DFT results

According to GW (G0W0 from PBE), HfPtS4 (space group P3m1) has a calculated minimum direct band gap of 2.252 eV.
According to HSE06@PBE, InSbSe2Te (space group R3m) has a calculated minimum direct band gap of 1.181 eV.
At the HSE06@PBE level, spinel ZnGa$_{2}$O$_{4}$ (space group Fd$\bar{3}$m, no. 227) (uniaxial strain ∥ [111]: +3.6%) shows a calculated minimum direct band gap of 4.139 eV.
At the HSE06@PBE level, Ga$_{3}$PAs$_{2}$ (space group Cm, no. 8) (uniaxial strain ∥ [010]: +1%) shows a calculated minimum direct band gap of 1.269 eV.